Calculated properties

Formula  Symmetry  Method  Remark  Formation energy [eV per atom]
Hf₂BiKO₆  P4/mmm  DFT-PBE  doubtful: it includes the strain energy of another functional's geometry  -2.60
YInAlN3  Imm2  RPBE  doubtful: it includes the strain energy of another functional's geometry  -0.51
MoZrN₂  P6̄m2  PET-OMAD-S (machine-learned potential)  -  -1.13
SrCrOF4  Fdd2  PBE+U  -  -3.16